Calculated properties

[DFT-r2SCAN] Fe2PtPd (P4/mmm), no spin: electronic density of states near the Fermi level (within about 0.4 eV) = 1.996 states/eV per atom
[rev-vdW-DF2] cubic MoZn3 (Pm-3m, No. 221): cell volume per atom = 14.2 Å^3/atom